Simulation summary

* hydroxylated monoclinic ZrO2(-111), with 4.5 bridging OH per nm², C atom (in C4H11N2Zr; bonded to 3 H and N; one of 3 alike) of the adsorbed product of the step O-Zr(NMe2)3* → O-Zr(NMe2)(NMeCH2)* + HNMe2 (earlier: Zr(NMe2)4 binds at O-H and loses NMe2 as HNMe2), coverage 0.75 per nm²: HSE06 ΔSCF on r²SCAN+rVV10 geometries (remark: its lab check passed, but had no case like this; the product may have lower forms) C 1s core ionization energy (relative to the vacuum level of the surface with no adsorbate, calibrated using one experimental peak) 290.14 eV
* otherwise H-passivated Si(110) surface, reaction I* + H* → HI(g) (recombinative desorption) at two bonded surface atoms (Si-I and Ge-H), 1.25 nm² supercell: r²SCAN+rVV10 (remark: the saddle may be that of another motion) TS bond length of the new I-H bond 1.68 Å, TS bond length of the scissile Ge-H bond 2.21 Å, TS bond length of the scissile Si-I bond 4.19 Å
* corundum (Al2O3), substitutional magnesium impurity at the aluminum site next to a substitutional zinc impurity at the aluminum site, charge -1, spin 1/2, about C1 symmetry, nucleus: O with 2 Al at 1.86 to 1.97 Å, 1 Mg at 1.98 Å and 1 Zn at 2.08 Å, with the most spin: DFT-HSE06 (remark: HSE06, which gave the structure, may spread the hole too far) Fermi contact hyperfine coupling a_iso of ¹⁷O -40.4 MHz, anisotropic ¹⁷O hyperfine coupling constant b (A∥ = a + 2b) -87.4 MHz, ¹⁷O NQCC -10.8 MHz, EFG asymmetry parameter η 0.45, ∫(ρ↑ − ρ↓) dV over the atom's Voronoi cell 0.542 electrons, local s-channel spin population (PAW-sphere projection) 0.009 electrons
* reaction Ni(acac)2* → Ni(CH3C(O)CHC(CH2)O)(acac)* + H* on Al-terminated Ni2Al3(10-11), acac: acetylacetonate: harmonic transition-state theory on RPBE//rev-vdW-DF2 base-10 logarithm of the forward reaction rate constant in s⁻¹ at 200 °C 3.5, base-10 logarithm of the forward reaction rate constant in s⁻¹ at 300 °C 5.0, base-10 logarithm of the forward reaction rate constant in s⁻¹ at 400 °C 6.1, log10 of the reverse reaction rate per site in s⁻¹ at unit coverages and 300 °C 2.1, log₁₀ of the surface reaction probability per collision from the gas phase at 300 °C 0.0